Computed values

binary-encounter-Bethe (BEB) theory on Hartree-Fock orbitals with an ωB97M-V threshold predicts that gaseous SiH2(NEt2) (name: (diethylamido)dihydridosilicon) (remark: not checked against measurements) has a Maxwellian-averaged ionization rate coefficient at an electron temperature of 2 eV of 7.9e-16 m³/s, a Maxwellian-averaged ionization rate coefficient at an electron temperature of 3 eV of 4.4e-15 m³/s, a Maxwellian-averaged ionization rate coefficient at an electron temperature of 5 eV of 2.4e-14 m³/s and a Maxwellian-averaged ionization rate coefficient at an electron temperature of 10 eV of 1.2e-13 m³/s.
binary-encounter-Bethe (BEB) theory on Hartree-Fock orbitals with an ωB97M-V threshold predicts that gaseous IF (name: iodine monofluoride) (remark: not checked against measurements) has a Maxwellian-averaged ionization rate coefficient at an electron temperature of 2 eV of 2.2e-16 m³/s, a Maxwellian-averaged ionization rate coefficient at an electron temperature of 3 eV of 1.7e-15 m³/s, a Maxwellian-averaged ionization rate coefficient at an electron temperature of 5 eV of 9.9e-15 m³/s and a Maxwellian-averaged ionization rate coefficient at an electron temperature of 10 eV of 4.6e-14 m³/s.
binary-encounter-Bethe (BEB) theory on Hartree-Fock orbitals with an ωB97M-V threshold gives gaseous NbO(NH2)3 (name: triamidooxoniobium) (remark: not checked against measurements; Hartree-Fock's electronic state may differ from DFT's; a structure keeps a stray imaginary mode) a Maxwellian-averaged ionization rate coefficient at an electron temperature of 2 eV of 3.1e-16 m³/s, a Maxwellian-averaged ionization rate coefficient at an electron temperature of 3 eV of 2.4e-15 m³/s, a Maxwellian-averaged ionization rate coefficient at an electron temperature of 5 eV of 1.6e-14 m³/s and a Maxwellian-averaged ionization rate coefficient at an electron temperature of 10 eV of 8.4e-14 m³/s.
binary-encounter-Bethe (BEB) theory on Hartree-Fock orbitals with an ωB97M-V threshold gives gaseous SiHFI (name: fluoroiodosilyl radical) (remark: not checked against measurements) a Maxwellian-averaged ionization rate coefficient at an electron temperature of 2 eV of 4.2e-16 m³/s, a Maxwellian-averaged ionization rate coefficient at an electron temperature of 3 eV of 3e-15 m³/s, a Maxwellian-averaged ionization rate coefficient at an electron temperature of 5 eV of 1.7e-14 m³/s and a Maxwellian-averaged ionization rate coefficient at an electron temperature of 10 eV of 7.5e-14 m³/s.
binary-encounter-Bethe (BEB) theory on Hartree-Fock orbitals with an ωB97M-V threshold gives gaseous MoOBr (name: bromooxomolybdenum) (remark: not checked against measurements; Hartree-Fock's electronic state may differ from DFT's) a Maxwellian-averaged ionization rate coefficient at an electron temperature of 2 eV of 3.4e-16 m³/s, a Maxwellian-averaged ionization rate coefficient at an electron temperature of 3 eV of 2.5e-15 m³/s, a Maxwellian-averaged ionization rate coefficient at an electron temperature of 5 eV of 1.5e-14 m³/s and a Maxwellian-averaged ionization rate coefficient at an electron temperature of 10 eV of 7.2e-14 m³/s.
binary-encounter-Bethe (BEB) theory on Hartree-Fock orbitals with an ωB97M-V threshold predicts that gaseous GaBr3(PMe3) (name: tribromo(trimethylphosphine)gallium) (remark: not checked against measurements) has a Maxwellian-averaged ionization rate coefficient at an electron temperature of 2 eV of 7.5e-16 m³/s, a Maxwellian-averaged ionization rate coefficient at an electron temperature of 3 eV of 6.1e-15 m³/s, a Maxwellian-averaged ionization rate coefficient at an electron temperature of 5 eV of 3.9e-14 m³/s and a Maxwellian-averaged ionization rate coefficient at an electron temperature of 10 eV of 1.9e-13 m³/s.
binary-encounter-Bethe (BEB) theory on Hartree-Fock orbitals with an ωB97M-V threshold predicts that gaseous Ti(SH) (name: (sulfanyl)titanium) (remark: not checked against measurements; its ionization threshold is unsure; Hartree-Fock's electronic state may differ from DFT's) has a Maxwellian-averaged ionization rate coefficient at an electron temperature of 2 eV of 1.4e-15 m³/s, a Maxwellian-averaged ionization rate coefficient at an electron temperature of 3 eV of 6.5e-15 m³/s, a Maxwellian-averaged ionization rate coefficient at an electron temperature of 5 eV of 2.7e-14 m³/s and a Maxwellian-averaged ionization rate coefficient at an electron temperature of 10 eV of 9.4e-14 m³/s.
binary-encounter-Bethe (BEB) theory on Hartree-Fock orbitals with an ωB97M-V threshold predicts that gaseous Zr(NMe2)(OH)3 (name: (dimethylamido)trihydroxozirconium) (remark: not checked against measurements; Hartree-Fock's electronic state may differ from DFT's) has a Maxwellian-averaged ionization rate coefficient at an electron temperature of 2 eV of 4.9e-16 m³/s, a Maxwellian-averaged ionization rate coefficient at an electron temperature of 3 eV of 3.3e-15 m³/s, a Maxwellian-averaged ionization rate coefficient at an electron temperature of 5 eV of 2e-14 m³/s and a Maxwellian-averaged ionization rate coefficient at an electron temperature of 10 eV of 1.1e-13 m³/s.
binary-encounter-Bethe (BEB) theory on Hartree-Fock orbitals with an ωB97M-V threshold gives gaseous Mo(OAc)3 (name: tris(acetato)molybdenum) (remark: not checked against measurements; Hartree-Fock's electronic state may differ from DFT's) a Maxwellian-averaged ionization rate coefficient at an electron temperature of 2 eV of 2.8e-16 m³/s, a Maxwellian-averaged ionization rate coefficient at an electron temperature of 3 eV of 2.6e-15 m³/s, a Maxwellian-averaged ionization rate coefficient at an electron temperature of 5 eV of 2e-14 m³/s and a Maxwellian-averaged ionization rate coefficient at an electron temperature of 10 eV of 1.3e-13 m³/s.
binary-encounter-Bethe (BEB) theory on Hartree-Fock orbitals with an ωB97M-V threshold gives gaseous BI2 (name: boron diiodide) (remark: not checked against measurements) a Maxwellian-averaged ionization rate coefficient at an electron temperature of 2 eV of 7.4e-16 m³/s, a Maxwellian-averaged ionization rate coefficient at an electron temperature of 3 eV of 4.9e-15 m³/s, a Maxwellian-averaged ionization rate coefficient at an electron temperature of 5 eV of 2.6e-14 m³/s and a Maxwellian-averaged ionization rate coefficient at an electron temperature of 10 eV of 1.1e-13 m³/s.
binary-encounter-Bethe (BEB) theory on Hartree-Fock orbitals with an ωB97M-V threshold gives gaseous RuCp(SiH3)(CO) (name: carbonyl(cyclopentadienyl)(silyl)ruthenium) (remark: not checked against measurements; Hartree-Fock's electronic state may differ from DFT's) a Maxwellian-averaged ionization rate coefficient at an electron temperature of 2 eV of 9.1e-16 m³/s, a Maxwellian-averaged ionization rate coefficient at an electron temperature of 3 eV of 5.9e-15 m³/s, a Maxwellian-averaged ionization rate coefficient at an electron temperature of 5 eV of 3.3e-14 m³/s and a Maxwellian-averaged ionization rate coefficient at an electron temperature of 10 eV of 1.6e-13 m³/s.
binary-encounter-Bethe (BEB) theory on Hartree-Fock orbitals with an ωB97M-V threshold gives gaseous Ni(acac) (name: (acetylacetonato)nickel) (remark: not checked against measurements; Hartree-Fock's electronic state may differ from DFT's) a Maxwellian-averaged ionization rate coefficient at an electron temperature of 2 eV of 6.7e-16 m³/s, a Maxwellian-averaged ionization rate coefficient at an electron temperature of 3 eV of 3.8e-15 m³/s, a Maxwellian-averaged ionization rate coefficient at an electron temperature of 5 eV of 2e-14 m³/s and a Maxwellian-averaged ionization rate coefficient at an electron temperature of 10 eV of 9.8e-14 m³/s.
binary-encounter-Bethe (BEB) theory on Hartree-Fock orbitals with an ωB97M-V threshold predicts that gaseous MoH3 (name: molybdenum trihydride) (remark: not checked against measurements; Hartree-Fock's electronic state may differ from DFT's) has a Maxwellian-averaged ionization rate coefficient at an electron temperature of 2 eV of 2.7e-16 m³/s, a Maxwellian-averaged ionization rate coefficient at an electron temperature of 3 eV of 2.1e-15 m³/s, a Maxwellian-averaged ionization rate coefficient at an electron temperature of 5 eV of 1.2e-14 m³/s and a Maxwellian-averaged ionization rate coefficient at an electron temperature of 10 eV of 5.7e-14 m³/s.
binary-encounter-Bethe (BEB) theory on Hartree-Fock orbitals with an ωB97M-V threshold gives gaseous TaCl2Br3 (name: tribromodichlorotantalum) (remark: not checked against measurements; Hartree-Fock's electronic state may differ from DFT's) a Maxwellian-averaged ionization rate coefficient at an electron temperature of 2 eV of 3.9e-16 m³/s, a Maxwellian-averaged ionization rate coefficient at an electron temperature of 3 eV of 3.8e-15 m³/s, a Maxwellian-averaged ionization rate coefficient at an electron temperature of 5 eV of 2.8e-14 m³/s and a Maxwellian-averaged ionization rate coefficient at an electron temperature of 10 eV of 1.5e-13 m³/s.
binary-encounter-Bethe (BEB) theory on Hartree-Fock orbitals with an ωB97M-V threshold gives gaseous Zr(MeCp)2Me(OMe) (name: methoxo(methyl)bis(methylcyclopentadienyl)zirconium) (remark: not checked against measurements; Hartree-Fock's electronic state may differ from DFT's) a Maxwellian-averaged ionization rate coefficient at an electron temperature of 2 eV of 1.4e-15 m³/s, a Maxwellian-averaged ionization rate coefficient at an electron temperature of 3 eV of 9.4e-15 m³/s, a Maxwellian-averaged ionization rate coefficient at an electron temperature of 5 eV of 5.4e-14 m³/s and a Maxwellian-averaged ionization rate coefficient at an electron temperature of 10 eV of 2.7e-13 m³/s.
binary-encounter-Bethe (BEB) theory on Hartree-Fock orbitals with an ωB97M-V threshold gives gaseous Mg(thd)2 (name: bis(2,2,6,6-tetramethyl-3,5-heptanedionato)magnesium) (remark: not checked against measurements) a Maxwellian-averaged ionization rate coefficient at an electron temperature of 2 eV of 1.2e-15 m³/s, a Maxwellian-averaged ionization rate coefficient at an electron temperature of 3 eV of 9.3e-15 m³/s, a Maxwellian-averaged ionization rate coefficient at an electron temperature of 5 eV of 6.4e-14 m³/s and a Maxwellian-averaged ionization rate coefficient at an electron temperature of 10 eV of 3.7e-13 m³/s.
binary-encounter-Bethe (BEB) theory on Hartree-Fock orbitals with an ωB97M-V threshold predicts that gaseous CoCl (name: cobalt monochloride) (remark: not checked against measurements; its ionization threshold is unsure; Hartree-Fock's electronic state may differ from DFT's) has a Maxwellian-averaged ionization rate coefficient at an electron temperature of 2 eV of 3e-16 m³/s, a Maxwellian-averaged ionization rate coefficient at an electron temperature of 3 eV of 2.1e-15 m³/s, a Maxwellian-averaged ionization rate coefficient at an electron temperature of 5 eV of 1.2e-14 m³/s and a Maxwellian-averaged ionization rate coefficient at an electron temperature of 10 eV of 5.3e-14 m³/s.
binary-encounter-Bethe (BEB) theory on Hartree-Fock orbitals with an ωB97M-V threshold predicts that gaseous GeFI3 (name: fluorotriiodogermane) (remark: not checked against measurements) has a Maxwellian-averaged ionization rate coefficient at an electron temperature of 2 eV of 6.7e-16 m³/s, a Maxwellian-averaged ionization rate coefficient at an electron temperature of 3 eV of 5.4e-15 m³/s, a Maxwellian-averaged ionization rate coefficient at an electron temperature of 5 eV of 3.2e-14 m³/s and a Maxwellian-averaged ionization rate coefficient at an electron temperature of 10 eV of 1.5e-13 m³/s.
binary-encounter-Bethe (BEB) theory on Hartree-Fock orbitals with an ωB97M-V threshold gives gaseous CH2F (name: fluoromethyl radical) (remark: not checked against measurements) a Maxwellian-averaged ionization rate coefficient at an electron temperature of 2 eV of 7.1e-17 m³/s, a Maxwellian-averaged ionization rate coefficient at an electron temperature of 3 eV of 5.1e-16 m³/s, a Maxwellian-averaged ionization rate coefficient at an electron temperature of 5 eV of 3.2e-15 m³/s and a Maxwellian-averaged ionization rate coefficient at an electron temperature of 10 eV of 1.9e-14 m³/s.
binary-encounter-Bethe (BEB) theory on Hartree-Fock orbitals with an ωB97M-V threshold predicts that gaseous Ru(dmbd)(CO) (name: carbonyl(2,3-dimethylbutadiene)ruthenium) (remark: not checked against measurements; Hartree-Fock's electronic state may differ from DFT's) has a Maxwellian-averaged ionization rate coefficient at an electron temperature of 2 eV of 1.1e-15 m³/s, a Maxwellian-averaged ionization rate coefficient at an electron temperature of 3 eV of 6.4e-15 m³/s, a Maxwellian-averaged ionization rate coefficient at an electron temperature of 5 eV of 3.5e-14 m³/s and a Maxwellian-averaged ionization rate coefficient at an electron temperature of 10 eV of 1.7e-13 m³/s.
binary-encounter-Bethe (BEB) theory on Hartree-Fock orbitals with an ωB97M-V threshold gives gaseous CuCl(OH) (name: chloro(hydroxo)copper) (remark: not checked against measurements; Hartree-Fock's electronic state may differ from DFT's) a Maxwellian-averaged ionization rate coefficient at an electron temperature of 2 eV of 1.6e-16 m³/s, a Maxwellian-averaged ionization rate coefficient at an electron temperature of 3 eV of 1.5e-15 m³/s, a Maxwellian-averaged ionization rate coefficient at an electron temperature of 5 eV of 9.9e-15 m³/s and a Maxwellian-averaged ionization rate coefficient at an electron temperature of 10 eV of 5.2e-14 m³/s.
binary-encounter-Bethe (BEB) theory on Hartree-Fock orbitals with an ωB97M-V threshold predicts that gaseous Pt(MeCp) (name: (methylcyclopentadienyl)platinum) (remark: not checked against measurements; Hartree-Fock's electronic state may differ from DFT's) has a Maxwellian-averaged ionization rate coefficient at an electron temperature of 2 eV of 1.2e-15 m³/s, a Maxwellian-averaged ionization rate coefficient at an electron temperature of 3 eV of 7.1e-15 m³/s, a Maxwellian-averaged ionization rate coefficient at an electron temperature of 5 eV of 3.6e-14 m³/s and a Maxwellian-averaged ionization rate coefficient at an electron temperature of 10 eV of 1.6e-13 m³/s.
binary-encounter-Bethe (BEB) theory on Hartree-Fock orbitals with an ωB97M-V threshold predicts that gaseous Al(vinyl)Cl2 (name: dichloro(vinyl)aluminium) (remark: not checked against measurements) has a Maxwellian-averaged ionization rate coefficient at an electron temperature of 2 eV of 2.1e-16 m³/s, a Maxwellian-averaged ionization rate coefficient at an electron temperature of 3 eV of 2.2e-15 m³/s, a Maxwellian-averaged ionization rate coefficient at an electron temperature of 5 eV of 1.6e-14 m³/s and a Maxwellian-averaged ionization rate coefficient at an electron temperature of 10 eV of 9e-14 m³/s.
binary-encounter-Bethe (BEB) theory on Hartree-Fock orbitals with an ωB97M-V threshold gives gaseous Rh(NMe2) (name: (dimethylamido)rhodium) (remark: not checked against measurements; Hartree-Fock's electronic state may differ from DFT's) a Maxwellian-averaged ionization rate coefficient at an electron temperature of 2 eV of 9.5e-16 m³/s, a Maxwellian-averaged ionization rate coefficient at an electron temperature of 3 eV of 5.2e-15 m³/s, a Maxwellian-averaged ionization rate coefficient at an electron temperature of 5 eV of 2.6e-14 m³/s and a Maxwellian-averaged ionization rate coefficient at an electron temperature of 10 eV of 1.1e-13 m³/s.
binary-encounter-Bethe (BEB) theory on Hartree-Fock orbitals with an ωB97M-V threshold gives gaseous Ru(dmpd) (name: (2,4-dimethylpentadienyl)ruthenium) (remark: not checked against measurements; Hartree-Fock's electronic state may differ from DFT's) a Maxwellian-averaged ionization rate coefficient at an electron temperature of 2 eV of 1.8e-15 m³/s, a Maxwellian-averaged ionization rate coefficient at an electron temperature of 3 eV of 8.7e-15 m³/s, a Maxwellian-averaged ionization rate coefficient at an electron temperature of 5 eV of 4.2e-14 m³/s and a Maxwellian-averaged ionization rate coefficient at an electron temperature of 10 eV of 1.8e-13 m³/s.
binary-encounter-Bethe (BEB) theory on Hartree-Fock orbitals with an ωB97M-V threshold predicts that gaseous Mo(C6H6) (name: (benzene)molybdenum) (remark: not checked against measurements; Hartree-Fock's electronic state may differ from DFT's) has a Maxwellian-averaged ionization rate coefficient at an electron temperature of 2 eV of 4.2e-15 m³/s, a Maxwellian-averaged ionization rate coefficient at an electron temperature of 3 eV of 1.7e-14 m³/s, a Maxwellian-averaged ionization rate coefficient at an electron temperature of 5 eV of 6.2e-14 m³/s and a Maxwellian-averaged ionization rate coefficient at an electron temperature of 10 eV of 2.1e-13 m³/s.
binary-encounter-Bethe (BEB) theory on Hartree-Fock orbitals with an ωB97M-V threshold gives gaseous Cu(NMe2)2 (name: bis(dimethylamido)copper) (remark: not checked against measurements; its ionization threshold is unsure; Hartree-Fock's electronic state may differ from DFT's) a Maxwellian-averaged ionization rate coefficient at an electron temperature of 2 eV of 1.3e-15 m³/s, a Maxwellian-averaged ionization rate coefficient at an electron temperature of 3 eV of 6.3e-15 m³/s, a Maxwellian-averaged ionization rate coefficient at an electron temperature of 5 eV of 3e-14 m³/s and a Maxwellian-averaged ionization rate coefficient at an electron temperature of 10 eV of 1.4e-13 m³/s.
binary-encounter-Bethe (BEB) theory on Hartree-Fock orbitals with an ωB97M-V threshold predicts that gaseous TiCl2(OEt) (name: dichloro(ethoxo)titanium) (remark: not checked against measurements; Hartree-Fock's electronic state may differ from DFT's) has a Maxwellian-averaged ionization rate coefficient at an electron temperature of 2 eV of 4.5e-16 m³/s, a Maxwellian-averaged ionization rate coefficient at an electron temperature of 3 eV of 3.4e-15 m³/s, a Maxwellian-averaged ionization rate coefficient at an electron temperature of 5 eV of 2.1e-14 m³/s and a Maxwellian-averaged ionization rate coefficient at an electron temperature of 10 eV of 1.1e-13 m³/s.
binary-encounter-Bethe (BEB) theory on Hartree-Fock orbitals with an ωB97M-V threshold gives gaseous GaMe2(CH2tBu) (name: dimethyl(neopentyl)gallium) (remark: not checked against measurements) a Maxwellian-averaged ionization rate coefficient at an electron temperature of 2 eV of 4.5e-16 m³/s, a Maxwellian-averaged ionization rate coefficient at an electron temperature of 3 eV of 3.8e-15 m³/s, a Maxwellian-averaged ionization rate coefficient at an electron temperature of 5 eV of 2.6e-14 m³/s and a Maxwellian-averaged ionization rate coefficient at an electron temperature of 10 eV of 1.5e-13 m³/s.
binary-encounter-Bethe (BEB) theory on Hartree-Fock orbitals with an ωB97M-V threshold predicts that gaseous POF3 (name: phosphoryl fluoride) (remark: not checked against measurements) has a Maxwellian-averaged ionization rate coefficient at an electron temperature of 2 eV of 2e-17 m³/s, a Maxwellian-averaged ionization rate coefficient at an electron temperature of 3 eV of 2.8e-16 m³/s, a Maxwellian-averaged ionization rate coefficient at an electron temperature of 5 eV of 2.9e-15 m³/s and a Maxwellian-averaged ionization rate coefficient at an electron temperature of 10 eV of 2.3e-14 m³/s.
binary-encounter-Bethe (BEB) theory on Hartree-Fock orbitals with an ωB97M-V threshold predicts that gaseous Si(NEt2)2 (name: bis(diethylamido)silicon) (remark: not checked against measurements) has a Maxwellian-averaged ionization rate coefficient at an electron temperature of 2 eV of 1.1e-15 m³/s, a Maxwellian-averaged ionization rate coefficient at an electron temperature of 3 eV of 6.9e-15 m³/s, a Maxwellian-averaged ionization rate coefficient at an electron temperature of 5 eV of 4e-14 m³/s and a Maxwellian-averaged ionization rate coefficient at an electron temperature of 10 eV of 2e-13 m³/s.
binary-encounter-Bethe (BEB) theory on Hartree-Fock orbitals with an ωB97M-V threshold predicts that gaseous HCOOMe (name: methyl formate) (remark: not checked against measurements) has a Maxwellian-averaged ionization rate coefficient at an electron temperature of 2 eV of 6.4e-17 m³/s, a Maxwellian-averaged ionization rate coefficient at an electron temperature of 3 eV of 6.8e-16 m³/s, a Maxwellian-averaged ionization rate coefficient at an electron temperature of 5 eV of 5.8e-15 m³/s and a Maxwellian-averaged ionization rate coefficient at an electron temperature of 10 eV of 3.8e-14 m³/s.